At the DFT (r2SCAN) level, AgYCaSe3 [Cmcm] shows a computed band gap of 1.67 eV.
According to DFT (r2SCAN), PtIr2Ni [I-4m2] has an orbital-resolved DOS at EF for Ni 3d (eV⁻¹ per Ni atom) of 1.01, an orbital-resolved DOS at EF for Ir 5d (eV⁻¹ per Ir atom) of 0.74 and an orbital-resolved DOS at EF for Pt 5d (eV⁻¹ per Pt atom) of 0.49.
According to DFT (r2SCAN), MgNi2Ge [P63/mmc] has an electric field gradient Vzz at Mg of -0.99 ×10²¹ V/m², a Mg quadrupolar asymmetry parameter ηQ of 0.00, a magnitude of the Mg quadrupole coupling constant of 4.78 MHz, a highest Mg NQR frequency of 1.43 MHz, an electric field gradient Vzz at Ni of -2.12 ×10²¹ V/m² and a Ni quadrupolar asymmetry parameter ηQ of 0.00.
According to DFT (r2SCAN), Cd2CaRb3F9 [P-3m1] has a r2SCAN-calculated gap in the absence of spin-orbit effects of 5.04 eV.
At the DFT (r2SCAN) level, Sc5Sb3S [P63/mcm] shows a relative change in magnetic moment per unit volumetric strain, (dM/M)/(dV/V) of 0.92 and a modulus of hydrostatic compression of 84.1 GPa.
According to r2SCAN shifted to the HSE06 gap, SnGe3O8 [Immm] has an a-axis refractive index at 589 nm of 2.01, a refractive index along the b axis at 589 nm of 1.93 and a refractive index nc at 589 nm of 1.94.
According to r2SCAN+U shifted to the HSE06 gap, AlMnTlF6 [Imma] has an a-axis refractive index at 589 nm of 1.57, a refractive index along the b axis at 589 nm of 1.57 and a refractive index nc at 589 nm of 1.58.
According to DFT (r2SCAN), ZnAuV [Cmcm] has a DOS at the Fermi level of 0.55 per eV per atom.
At the DFT (r2SCAN) level, SnAl2S4 [Cccm] shows a closest Al–S contact distance of 2.24 Å and a closest Sn–S contact distance of 3.06 Å.
According to DFT (r2SCAN), Au3Pd4Fe [P4/mmm] has an ε2^inter(0.5 eV) of 38, an ε2^inter(0.75 eV) of 51, an ε2^inter(1 eV) of 56, an ε2^inter(1.25 eV) of 46, an ε2^inter(1.5 eV) of 32 and an ε2^inter(2 eV) of 21.
According to r2SCAN + SOC, Li2SrTa2O7 [I4/mmm] has a magnitude of the valence-band spin splitting of 0.00 meV, a valence-band spin-splitting coefficient α of 0.00 eV Å, a spin-orbit-induced spin splitting in the conduction band of 0.00 meV and a conduction-band spin-splitting coefficient α of 0.00 eV Å.
According to DFT (r2SCAN), Ti5Ge2Bi [I4/mcm] has a magnitude of the Bi quadrupole coupling constant of 148 MHz and a highest Bi NQR frequency of 24.7 MHz.
At the DFT (r2SCAN) level, PdPtP [Pnma] shows a DOS at the Fermi level of 0.34 per eV per atom.
According to r2SCAN+rVV10, ScCu2Bi2O4Se2 [I4/mmm] has a DOS at the Fermi level of 0.19 per eV per atom.
According to DFT (r2SCAN), Sn2GaZr6 [P-62m] has a R(450 nm) of 44 %, a R(550 nm) of 40 %, a R(633 nm) of 57 % and a R(650 nm) of 59 %.
At the r2SCAN+U level, Sn2NpLiCl8 [P-1] shows an electric field gradient Vzz at Li of -0.144 ×10²¹ V/m², a Li quadrupolar asymmetry parameter ηQ of 0.88, a magnitude of the Li quadrupole coupling constant of 0.139 MHz, a highest Li NQR frequency of 0.078 MHz, an electric field gradient Vzz at Sn of -10.4 ×10²¹ V/m² and a Sn quadrupolar asymmetry parameter ηQ of 0.14.